{"compound": "RuCp2 adsorbed on Ru(0001), with a full layer of H in fcc hollows", "system": "coverage 0.99 per nm², intact", "method": "r²SCAN+rVV10", "minimum non-bonding separation of adsorbate H from surface Ru [angstrom]": 3.05}